Calculated properties

| formula | space group | method | volume [Å³/atom] |
|---|---|---|---|
| ordered Zr0.25Hf0.25Ti0.5O2 | No. 2 | SevenNet-0 (machine-learned potential) | 11.8 |